| compound | symmetry | system | method | remark | result |
|---|---|---|---|---|---|
| HgCdSSe | P3m1 | (11-20) facet, 10.6 Å film | PET-OMat-S+D3(BJ) (machine-learned potential) | - | surface energy 0.36 J/m² |
| Nb3Al2 | P4/mbm | (100) surface, 10.4 Å film | DFT-HSE06 | - | work function 4.17 eV |
| TlOsOCl$_{4}$ | - | substitutional P impurity at the O site (P$_\text{O}$) in a sheet, 1 in 4 | HSE12s+SOC | - | density of states within about 0.4 eV of the Fermi level 0.236 states/eV per atom |
| Ga$_{3}$Zn$_{6}$Sr$_{2}$ | - | (10-10)-oriented film, about 13 Å thick (on the ordered crystal's own axes), with Tl for the outermost Ga | SOGGA | - | density of states within about 0.2 eV of the Fermi level 0.372 states/eV per atom |
| SnZnCu$_{2}$S$_{4}$ | P-42c | substitutional Al impurity at the Sn site (Al$_\text{Sn}$), 1 in 4 | DFT-r2SCAN | - | substitution energy -1.82 eV |
| AcSrO$_{2}$I | I4mm | - | RS-DDH | - | theoretical widest gap near the Fermi level 5.074 eV; theoretical gap between filled and empty levels 5.074 eV |
| Au$_{3}$Ba$_{2}$Ge | Pmm2 | substitutional Pd impurity at the Au site (Pd$_\text{Au}$) (next to 3 Au), 4.17% Pd | DFT-PBEsol | - | density of states within about 0.4 eV of the Fermi level 0.515 states/eV per atom |
| Ga$_{3}$CuEu | I4mm | - | DFT-r2SCAN | not the ground state | net magnetic moment 1.37 μB per atom |
| PtVSSe$_{3}$ | Cm | 2D sheet, 1 layer | rVV10 | - | mean distance to the nearest neighbour 2.453 Å; height between the outermost atoms 3.246 Å; lattice constant a 3.580 Å; lattice constant b 5.964 Å |
| spinel ZnGa2O4 | Fd-3m | Pb substituting for Ga, 1 in 8 | DFT-HSE06 | - | theoretical widest gap near the Fermi level 2.463 eV; theoretical gap between filled and empty levels 0.000 eV |
| Zn$_{3}$LaCa$_{2}$ | P4/mmm | (1 0 1) facet, 10.3 Å film | WC | doubtful: it includes the strain energy of another functional's geometry | surface energy 1.21 J/m² |
| Sn$_{2}$PdAu$_{3}$In$_{3}$ | P3m1 | substitutional Cd impurity at the Sn site (Cd$_\text{Sn}$) (10-fold site), 1 in 8 | DFT-HSE06 | - | density of states within about 0.4 eV of the Fermi level 0.277 states/eV per atom |